optB88-vdW//rev-vdW-DF2 gives BH2OC(CH3)(CHC(CH3)(O))* → BHOC(CH3)(CHC(CH3)(O))* + H* on Ru(10-11) (remark: not checked against measurements) a reaction energy for separately adsorbed reactants and products of -0.23 eV.
RPBE//rev-vdW-DF2 gives the reaction MoH(Cp)* → Mo(Cp)* + H* on Mo(111) (remark: this method puts whole depositions too far uphill) a reaction energy for separately adsorbed reactants and products of -0.19 eV.